Computed values

| Crystal | Space group | System | Functional | Result |
|---|---|---|---|---|
| MnCoW2O8 | P2 | -2.25% uniaxial strain along [001] | CHGNet 0.3.0 (machine-learned potential) | elastic strain energy 2.124 meV atom⁻¹; longitudinal stress in uniaxial tension (+) or compression (−) -2.559 GPa |
| Nb7Co6 | R-3m | +3% biaxial strain in the (0001) plane | PET-MAD-S 1.6 (machine-learned potential) | elastic strain energy 25.11 meV atom⁻¹; direction-averaged in-plane stress σ_ip (positive for tension) 9.235 GPa |
| ordered Hf0.5Zr0.5O2 | Cmmm | -1.5% biaxial strain in the (001) plane | PET-OMat-S (machine-learned potential) | elastic strain energy 6.223 meV atom⁻¹; direction-averaged in-plane stress σ_ip (positive for tension) -5.247 GPa |
| Li6PBi | P-6m2 | +1.5% biaxial strain in the (0001) plane, other dimensions held | DFT (PBE) | elastic strain energy 2.230 meV atom⁻¹; direction-averaged in-plane stress σ_ip (positive for tension) 1.317 GPa |
| W2MoGe3Si3 | I4mm | +2% biaxial strain in the (001) plane, other dimensions held | DFT (PBEsol) | elastic strain energy 16.61 meV atom⁻¹; direction-averaged in-plane stress σ_ip (positive for tension) 9.204 GPa |
| ordered W0.5Mo0.5O3 | Pmm2 | -2.4% biaxial strain in the (001) plane | PET-OMat-S (machine-learned potential) | elastic strain energy 22.17 meV atom⁻¹; direction-averaged in-plane stress σ_ip (positive for tension) -10.02 GPa |
| TiNbGe2Si2 | C2 | +0.5% uniaxial strain along [100] | PET-MAD-S 1.6 (machine-learned potential) | elastic strain energy 0.267 meV atom⁻¹; longitudinal stress in uniaxial tension (+) or compression (−) 1.141 GPa |
| W2MoS6 | - | two-dimensional crystal, +2.4% uniaxial strain in its plane, at right angles to a shortest lattice vector | GFN1-xTB (tight binding) | elastic strain energy 5.107 meV atom⁻¹; uniaxial stress (tension positive) 2.208 N/m |